## RhH adsorbed on Al/Rh-terminated RhAl(110)
rev-vdW-DF2 results
shortest Rh–Al bond length between adsorbate and surface: 2.34 Å
shortest bond between an Rh atom of the adsorbate and an Rh atom of the surface: 2.77 Å
shortest H–Rh bond length between adsorbate and surface: 1.76 Å
adsorbate Rh–H bond length: 1.73 Å